First-principles data

| formula | symmetry | theory | result |
|---|---|---|---|
| Hf-W compound HfW | Pm-3m | r2SCAN meta-GGA | density 16.45 g/cm3; average nearest-neighbor distance 2.875 Å; cell length a 3.320 Å; shortest W nearest-neighbor distance 2.875 Å |
| Sn4S2Se3Te3 | P3m1 | r²SCAN+D3(BJ) | density 5.804 g/cm3; average nearest-neighbor distance 2.758 Å; cell length a 3.886 Å; c lattice constant 25.35 Å; mean bond length between the Sn site and its 6 nearest neighbours 2.771 Å |